DFT results

hexagonal Au2AgInSn (P-6m2, #187) / PW91 / near-Fermi-level density of states (DOS, window half-width ≈ 0.2 eV): 0.346 states/eV per atom
TaVN2 (P4/mmm) / GGA-PBEsol / near-Fermi-level density of states (DOS, window half-width ≈ 0.2 eV): 0.703 states/eV per atom / DOS spin polarization near EF: 18.28 % / largest local magnetic moment (spin contribution): 0.508 Bohr magnetons
hexagonal CrMoCN (P-6m2, #187), under an applied pressure of 4 GPa / GGA-PBEsol / near-Fermi-level density of states (DOS, window half-width ≈ 0.2 eV): 0.365 states/eV per atom
rhombohedral Hf3Nb2C5 (R-3m, #166), under an applied pressure of 5 GPa / LAK / near-Fermi-level density of states (DOS, window half-width ≈ 0.2 eV): 0.263 states/eV per atom
cubic ZrCd2 (Fd-3m, #227) / GGA-PBEsol / near-Fermi-level density of states (DOS, window half-width ≈ 0.2 eV): 1.346 states/eV per atom / modulus of rigidity (Hill average): 48.37 GPa / VRH Young's modulus: 125.2 GPa / elastic constant C11: 163.8 GPa / elastic constant C12: 70.08 GPa / elastic constant C44: 49.41 GPa
tetragonal ordered Sn0.5Ge0.5Te (P4mm, #99) / LDA (remark: doubtful: it relaxed to a cell whose proportions differ from the given one's by over 8%) / near-Fermi-level density of states (DOS, window half-width ≈ 0.2 eV): 0.569 states/eV per atom / average band velocity magnitude at EF: 5.775 10⁵ m/s
monoclinic HfMoSe2Te2 (P2/m, #10) / RPBE / near-Fermi-level density of states (DOS, window half-width ≈ 0.2 eV): 0.660 states/eV per atom
half-Heusler MgAuSn (F-43m, #216), under an applied pressure of 4.5 GPa / PBE+D3(BJ) / near-Fermi-level density of states (DOS, window half-width ≈ 0.2 eV): 0.313 states/eV per atom / average band velocity magnitude at EF: 10.94 10⁵ m/s
orthorhombic ordered Ta0.6Nb0.4N (Amm2, #38), -0.5% isotropic strain within the (001) plane / GGA-PBEsol / near-Fermi-level density of states (DOS, window half-width ≈ 0.2 eV): 0.066 states/eV per atom / E_strained − E_unstrained: 1.353 meV atom⁻¹ / avg. in-plane stress (+ = tension): -4.045 GPa
cubic HfFe2 (Fd-3m, #227) / GGA-PBEsol / near-Fermi-level density of states (DOS, window half-width ≈ 0.2 eV): 0.794 states/eV per atom / DOS spin polarization near EF: -3.01 % / modulus of rigidity (Hill average): 87.86 GPa / VRH Young's modulus: 227.3 GPa / elastic constant C44: 102.8 GPa / largest local magnetic moment (spin contribution): 1.754 Bohr magnetons
cubic Ba2TiMoO6 (Fm-3m, #225) / optB88-vdW / near-Fermi-level density of states (DOS, window half-width ≈ 0.2 eV): 0.355 states/eV per atom
orthorhombic Mn3CuZn4 (Cmmm, #65) / WC / near-Fermi-level density of states (DOS, window half-width ≈ 0.2 eV): 0.673 states/eV per atom / DOS spin polarization near EF: -48.80 % / largest local magnetic moment (spin contribution): 2.945 Bohr magnetons
tetragonal Pt5InSi (P4/mmm, #123) / GGA-PBEsol / near-Fermi-level density of states (DOS, window half-width ≈ 0.2 eV): 0.434 states/eV per atom
cubic La2CuTiS6 (Fm-3m, #225) / GGA-PBE / near-Fermi-level density of states (DOS, window half-width ≈ 0.2 eV): 0.311 states/eV per atom
orthorhombic ordered ZrSi0.5Ge0.5 (Pmmm, #47), at the lattice parameters of Ti2SiGe / GGA-PBE / near-Fermi-level density of states (DOS, window half-width ≈ 0.2 eV): 0.348 states/eV per atom / average band velocity magnitude at EF: 6.476 10⁵ m/s
cubic LiMnAu2 (Fm-3m, #225), under an applied pressure of 2 GPa / RPBE / near-Fermi-level density of states (DOS, window half-width ≈ 0.2 eV): 0.478 states/eV per atom / average band velocity magnitude at EF: 7.386 10⁵ m/s / DOS spin polarization near EF: -38.80 % / largest local magnetic moment (spin contribution): 3.864 Bohr magnetons